DFT results

Al2O6SrZr (P4/mmm); SCAN; energy of formation -3.33 eV per atom
GaAlN2 (Pmn21); DFT-PBE; energy of formation -0.90 eV per atom
MoWS4 (P-6m2); rev-vdW-DF2; energy of formation -1.00 eV per atom
Ge3SiTi4 (Pmm2); DFT-PBEsol; energy of formation -0.45 eV per atom
Ga2SeTe (P-6m2), P-6m2 order with 5% unlike pairs; PET-MAD-S 1.6+D3(BJ) (machine-learned potential); energy of formation -0.53 eV per atom
LiO3Ta (R3), R3 order with 61% unlike pairs; DFT-PBE; energy of formation -2.60 eV per atom [measured: LiO3Ta (hexagonal, R3c): formation enthalpy = -1419.2 kJ/mol (298 K)]
C5Pb2Sn3 (C2); LAK (remark: doubtful: it includes the strain energy of another functional's geometry); energy of formation 1.01 eV per atom
F6LuNi (P42/mcm); PBE+U; energy of formation -3.12 eV per atom
Ag2H2Pd (I4/mmm); DFT-PBEsol; energy of formation 0.06 eV per atom
ZrHfCN (Cm); SCAN (remark: doubtful: it includes the strain energy of another functional's geometry); energy of formation -1.59 eV per atom
MoS3Se3Sn2 (P3m1); PET-OMat-S (machine-learned potential) (remark: doubtful: it includes the strain energy of another functional's geometry); energy of formation -0.31 eV per atom
Co2NiS4 (C2/m); DFT-PBE; energy of formation -0.37 eV per atom